First-principles data

crystal, symmetry, method, heat of formation [eV atom⁻¹]
BiSbSTe₂, No. 160, PBE+D3(BJ), -0.23